First-principles data

Ru (P6_3/mmc), (0001) cleavage with Pb replacing Ru atoms at the fracture plane, 1 Pb per 4 primitive in-plane unit cells (planar density 3.95 × 10¹⁴ cm⁻²), electrically neutral cell, fracture plane between layers initially 2.13 Å apart
functional: PBEsol on rescaled r2SCAN geometries
remark: the same calculation in r2SCAN missed its lab check; may be of another magnetic state
change in relaxed cleavage energy per lead atom (energy of segregation from the crystal to the cleaved surface, negative means embrittlement): -3.57 eV
relaxed (W_sep − W_sep,pure)/W_sep,pure: -37.2 %